Q: What does transition-state theory on optB88-vdW//r2SCAN+rVV10 (no better than guessing on published processes) give for the initial uptake of MoCl5 after the inhibitor (dimethylamino)trimethylsilane (100 Pa; a layer with a one-molecule gap in each cell wherever it stays, which leaves dried SiO2 with none) on bare Mo(110) versus dried amorphous SiO2, with strained, exposed Si and 1.4 free OH per nm² (at 10 Pa precursor) (remark: r2SCAN+rVV10 missed its lab check on sticking probabilities; first steps on ideal surfaces, not a film's selectivity; one patch of a glass that a learned potential made; the slab has a lower form; this approach missed its lab check on selectivity; uptake on Mo(110) may be too high; uptake on dried SiO2 may be too high)?
A: The log10 of the uptake rate on Mo(110) over that on dried SiO2 (250 °C) is 0.0, the log10 of the uptake rate on Mo(110) over that on dried SiO2 (400 °C) is 0.0 and the log10 of the uptake rate on Mo(110) over that on dried SiO2 (550 °C) is 0.2.